r²SCAN+rVV10 gives the reaction Br(surface) + HF(g) → F(surface) + HBr(g) on Si(100)-(2×1):Br (one Br on each dimer atom) with 3.4 Br per nm² replaced by F (1.18 nm² surface cell) (remark: this method missed its lab check on metals) an integral reaction energy at this coverage, averaged from zero coverage of -0.15 eV and a mean reaction energy between 1.7 nm⁻² and this coverage of -0.14 eV.

r2SCAN predicts that an O atom (bonded to 4 In; 3.11 Å from the defect) at interstitial H (charge -1; as a hydroxyl; nearest metals Ga at 2.4 Å, In at 2.5 Å, In at 2.6 Å, Ga at 2.9 Å and In at 3.1 Å) in amorphous multicomponent oxide with In, Ga and Zn cations in a mole ratio of 3:1:1 (remark: such values missed their lab check; a learned potential made the glass; it may ionize in a larger cell; metals trap two of the electrons, and in HSE06 such forms are almost never as stable as charge +1; includes a lasting rearrangement of the glass; the sign means little, as η is near 1) has a C_Q(¹⁷O) of -2.38 MHz and an EFG tensor asymmetry of 0.92.

LAK ΔSCF on r²SCAN geometries predicts that a metal with a share of the trapped electrons at an O vacancy holding one H (charge -1; with two electrons trapped on metals) in amorphous multicomponent oxide with In, Ga and Zn cations in a mole ratio of 1:2:1 (remark: not checked against measurements; a learned potential made the glass; without the cell's charged background, about 0.2 eV higher per unit of positive charge; some sites may ionize in a larger cell; most sites are probably less stable than at charge +1) has an avg. ΔBE(Zn 2p) (7 Zn sites, vs. mean Zn BE of the defect-free film) of -0.26 eV, a lowest Zn 2p binding energy shift among 7 Zn sites with respect to the Zn average in the defect-free film of -0.61 eV and a Zn 2p core-level binding energy shift relative to the Zn average in the defect-free film (maximum over 7 sites where the atom is Zn) of 0.08 eV.

rev-vdW-DF2//r²SCAN+rVV10 gives the reaction N(g) → N(surface) on initially clean InP(110) after adsorption of 1.4 N atoms per nm² (1.47 nm² surface cell) (remark: r2SCAN+rVV10 missed its lab check on metals; a rebuilt layer, which a real surface needn't reach; this coverage is unstable against its neighbours, or a lower structure was missed) an integral reaction energy at this coverage, averaged from zero coverage of -4.47 eV.

RPBE on r²SCAN geometries predicts that In migration by the vacancy mechanism in Nb2N (space group P-31m) (on Nb's site, paired with a vacancy of Nb) (remark: not checked against measurements) has an Eb(solute–vacancy), with Eb > 0 for attraction of 0.35 eV.

ωB97X-D3(BJ) gives the gas-phase ligand exchange Ti(CH3)Cl3 + Zn(C2H5)2 → Ti(C2H5)Cl3 + Zn(C2H5)(CH3) an entropy of the singlet transition state relative to the separated reactants at 298 K and 1 bar of -200.8 J/(mol K) and a zero-point vibrational energy contribution to the enthalpy of activation from separated reactants along the singlet path of 8.4 kJ/mol.

LDA gives 1L-In₂Te₃ (α-In₂Se₃ type) (relaxed from a polar start, tetrahedral metal below and octahedral metal above) (remark: not checked against measurements; another form is lower than the polar one) a lattice parameter of 4.267 angstrom, a vertical centre-to-centre distance between the highest and lowest atoms of 7.28 angstrom, a zX,mid − (zM1 + zM2)/2 of 0.473 angstrom, a 2D sheet polarization normal to the plane (positive toward the top) of -8.19 pC/m and an electrostatic potential difference (top vacuum minus bottom vacuum) of -0.925 V.

r²SCAN-D4//ωB97X-D3(BJ) predicts that the gas-phase reaction e⁻ + LaCl₃·THF → [LaCl₂·THF]⁺ + Cl + 2 e⁻ (thf: tetrahydrofuran) (remark: not checked against measurements) has a thermodynamic threshold energy at 0 K of 10.45 eV.

r2SCAN predicts that fluorine substituting for oxygen in amorphous InGaZnO₄ generated with a cooling rate of 270 K/ps (O site with d(O–Ga) = 1.80 Å and d(O–In) = 2.16, 2.17 Å in the defect-free cell, εF at CBM, μ = ½E(F₂) and ½E(O₂)) (remark: a learned potential made the glass; not checked against measurements; one site in one model; includes a lasting rearrangement of the glass) has a ΔEf (charge +1) of -1.13 eV.

PW6B95-D3(BJ)//ωB97X-D3(BJ) gives the gas-phase abstraction Cu(P(CH3)3)(acac) + H → Cu(CH3C(O)CHC(CH2)O)(P(CH3)3) + H2 (acac: acetylacetonate) (remark: the same calculation in ωB97M-V missed its lab check on transition metals' reaction enthalpies) a ΔH of reaction at 298 K of -42.7 kJ/mol.

r2SCAN gives Ga-site Co at an a+c mixed threading dislocation (TMD) in gallium(III) nitride (space group P6₃mc, no. 186) (1/3⟨11-23⟩ dislocation on (11̄00), line parallel to [0001], energetically preferred core among those found, defect–defect distance along the line 10.4 Å) (remark: not checked against measurements; an electronic state is unsure) a core-site defect level (+1/0) above bulk Ev of 0.56 eV, a core-site defect level (0/-1) above bulk Ev of 1.64 eV, a Fermi level above the bulk VBM at which the defect in the bulk changes between charge states +1 and 0 of 0.14 eV and a Fermi level above the bulk VBM at which the defect in the bulk changes between charge states 0 and -1 of 1.27 eV.

HSE06 predicts that Ca-doped wurtzite ZnS with Ca on 41.7% of cation sites (cell and ions relaxed to zero stress, one Zn₂₈Ca₂₀S₄₈ SQS cell, single ferroelectric domain) (remark: not checked against measurements) has a d33,f of a substrate-clamped film along the c axis of 22.67 pm/V.

LAK on r²SCAN geometries predicts that an O atom (bonded to 4 In; 2.79 Å from the defect) at interstitial H (charge -1; as H on metal; nearest metals In at 2.0 Å, In at 2.1 Å, In at 2.4 Å, In at 2.8 Å and In at 3.3 Å) in glassy In₂O₃ (remark: such values missed their lab check; a learned potential made the glass; usually not the lowest form at this charge) has a C_Q(¹⁷O) of 1.30 MHz.

r²SCAN+rVV10 predicts that the reaction SiH3Cl(g) → SiH2Cl* + H* (dissociative adsorption; SiH2Cl goes to the Ge rest atom and H to the Ge adatom) at an adatom and the nearest rest atom (bare Ge and bare Ge) on clean adatom-covered Ge(111)-(2×2) surface (1.66 nm² surface cell) has a ΔZPE‡ (transition state minus adsorbed state) of -0.04 eV, a ΔE_ZPE of the TS with respect to the separated reactants of -0.02 eV, a zero-point vibrational contribution to ΔE_ads in the pre-reaction state of 0.02 eV and a ZPE(product) − ZPE(separated reactants) of -0.01 eV.

HSE06 predicts that a V_N–H complex near the pseudomorphic Al₀.₂₅Ga₀.₇₅N/GaN(0001) interface (1.6 Å into the Al0.25Ga0.75N from interface 2, the N face, (000-1), of GaN against Al0.25Ga0.75N) (remark: one site in one model; the passivant doesn't stay bonded at the defect; this method missed its lab check) has a thermodynamic charge-state transition energy (+2/0) from the valence band top of GaN of 2.24 eV.

optB88-vdW//rev-vdW-DF2 predicts that the reaction Ru(CO)4* → Ru(CO)3* + CO* on Ru/Si-terminated CsCl-type RuSi(110) precovered with 5.1 Cl per nm² (surface cell area 0.97 nm²) (remark: the same calculation in rev-vdW-DF2 missed its lab check on clean surfaces' barriers; the barrier may be too high, as the path starts above the reactants' lowest state; the saddle has no imaginary mode on a rigid slab; the layer rearranges into a higher form than its reference, and a lower one may exist; the clean surface's value is doubtful) has a change in apparent activation energy relative to the clean surface, both measured from the gas phase of 0.49 eV.